Crystal	Symmetry	Functional	Remark	Energy of mixing from LaAlO3 and GaAlO3 in the P21/m structure [meV/atom]
LaGa3Al4O12	Cm	hybrid DFT (HSE06)	doubtful: the cell and its end members may not have kept one structure	87.50
La3GaAl4O12	Cm	rMS-RPBEl	doubtful: it includes the strain energy of another functional's geometry	35.92